NaInI4 (I-4) was studied in r²SCAN, where its min. optical phonon freq. at Γ (imag. as negative) equals 20.49 cm^-1, its average high-frequency dielectric constant equals 3.103, its polarization-averaged long-wavelength refractive index equals 1.762 and its double refraction (ne − no) equals 0.010.